Calculated properties

crystal	symmetry	system	functional	remark	specific surface energy [J m-2]
CdMgSr2Sb2Te	R3m, No. 160	(11-20) facet	r2SCAN+rVV10	-	0.73
LuCuSe2	C2/m	(100) surface	r²SCAN	-	0.28
Sc2Sr3Si3O12	Ia-3d, No. 230	(100) facet	r²SCAN	may be polar	1.62
Al2Mg2Si6C7O3	P-3m1, No. 164	(01-13) facet	r2SCAN+rVV10	may be polar	2.94
RhSb	Pnma	(210) surface	r²SCAN	-	0.98
intermetallic MoBe2	Fd-3m, No. 227	(100) facet	r²SCAN	-	3.48
FeNi24Ga4Ge3	Pm-3m	(110) surface	r²SCAN	-	2.18
thallium vanadium oxide Tl3VO4	I-42m, No. 121	(103) facet	r²SCAN	perhaps lowered by a distortion	0.05